Computed values

[r2SCAN-D4//ωB97X-D3(BJ)] intermediate in the gas-phase exchange of ligands between Nb(CH3)Cl4 and Al(CH3)3 to give Nb(CH3)2Cl3 and Al(CH3)2Cl, spin singlet, original and newly formed bonds coexisting (remark: not checked against measurements): H(298 K) − ΣH(free reactants, 298 K) = -47.1 kJ mol⁻¹
[HSE06 on r2SCAN geometries] GaAs (space group F-43m), Sn on Ga's site at the As core of the 90° Shockley partial, Burgers vector 1/6⟨112⟩, line along ⟨110⟩, glide plane (111), core structure: glide set, with the double-period reconstruction, one defect per 16.0 Å of line (remark: not checked against measurements; includes the potential of a charged line, which depends on the cell): +1/-1 charge-state transition energy at the dislocation core, referenced to the bulk valence band edge = 0.66 eV, -1/-2 charge-state transition energy at the dislocation core, referenced to the bulk valence band edge = 0.68 eV, -2/-3 charge-state transition energy at the dislocation core, referenced to the bulk valence band edge = 0.92 eV
[hybrid DFT (HSE06)] alpha-trisilicon tetranitride, Y-for-Si substitution, Wyckoff 6c, CN = 4 (N), d_avg = 1.74 Å (remark: the carriers may be the host's own; a charge may not be stable; the host's gap may be too narrow; not checked against measurements): (3-/1-) thermodynamic transition level above the valence band edge = 5.72 eV, (3-/1-) thermodynamic transition level below the conduction band edge = 0.41 eV
[transition-state theory on RPBE with PBEsol's prefactor] a single Au adatom at a B step (with a triangular microfacet) of Ti(0001) (remark: the same calculation in r2SCAN+rVV10 missed its lab check on barriers): downhill hop rate across the step edge, per path, 25 °C = 750 s⁻¹, downhill hop rate across the step edge, per path, 100 °C = 55000 s⁻¹, downhill hop rate across the step edge, per path, 250 °C = 7.5e+06 s⁻¹, downhill hop rate across the step edge, per path, 400 °C = 1.1e+08 s⁻¹
[HSE06-D3(BJ)//r2SCAN+rVV10] dimerized Ge(100)-(2×1) with one terminal Ge-H bond per dimer atom, etch step (*Ge)2(*GeH)Ge• + CH3F(g) → (*Ge)2(*GeH)GeF + CH3(g) (the dangling bond taking F from CH3F), cell area 1.28 nm² (remark: not checked against measurements): reactant adsorption energy (negative if bound) = -0.21 eV, relative energy of the separated products (separated reactants = 0) = 0.13 eV, reaction energy from separated reactants to adsorbed products = -0.07 eV, energy required to desorb the volatile reaction product = 0.20 eV
[r2SCAN+rVV10] aniline adsorbed on hydroxylated monoclinic ZrO2(001), with 7.5 bridging OH per nm², non-dissociative adsorption, θ = 0.93 nm⁻²: Q_Bader(adsorbate), net = 0.06 e, change in vacuum level on adsorption = -0.54 eV
[hybrid DFT (HSE06)] diffusion of the B interstitial or interstitialcy along the Σ3 (112)[1-10] symmetric tilt grain boundary in diamond-cubic Si, charge +1 (remark: not checked against measurements; no finite-size charge correction): migration barrier along [1-10] = 1.52 eV, migration barrier along [11-1] = 1.73 eV, excess migration barrier over bulk for the easiest direction = 0.76 eV
[HSE06 ΔSCF on r2SCAN+rVV10 geometries] hydroxylated wurtzite ZnO(0001) surface with 5.6 OH per nm² in bridge sites, Mo atom (bonded to 6 F, and to O of the surface) of intact adsorbed MoF6, 0.92 nm⁻² coverage (remark: its lab check passed, but had no case like this; the slab has an unscreened polarization field; partly dissociated, with a bond stretched by over 18%; the slab's own field lowers the top's lines by roughly 0.2 eV against the substrate's; its calibration, in a metal, may not carry over; a bond of the surface opens; less sure, as electrons probably drifted into a level that the hole pulls down; functionals disagree widely; less sure for a transition metal in a compound): Mo 3d5/2 BE (vs. E_vac of the adsorbate-free surface, one-point calibration to experiment) = 237.95 eV